First-principles data

The band of the wag of NH2 bonded to Si (mixed with the bend of NH bonded to Hf and Si; motion of the slab's own bonds; the lower in wavenumber of 2 such; one mode per cell) at the reacting site after the step N-H* + HfCl4 → N-HfCl3* + HCl on β-Si3N4(10-10) with 4.5 NH2 and 4.5 NH per nm² (1.3 nm² cell) was studied in r2SCAN+rVV10 (remark: such values missed their lab check in r2SCAN+rVV10; the product may have lower forms), where its harmonic wavenumber equals 729 cm^-1.
The band of the Si-O stretch of OH bonded to Hf and Si (mixed with the torsion of OH bonded to Si; 2 modes per cell) at the reacting site before the step Hf-O-H* + ZrCl4 → Hf-O-ZrCl3* + HCl (earlier: HfCl4 binds at O-H and loses Cl as HCl, then H2O replaces the grafted group's Cl with OH, releasing HCl (three times)) on Q³ α-cristobalite SiO2(101) surface (4.9 SiOH nm⁻²) (1.6 nm² supercell) was studied in rev-vdW-DF2 (remark: such values missed their lab check in r2SCAN+rVV10), where its harmonic vibrational frequency (intensity-weighted average) equals 821 cm^-1.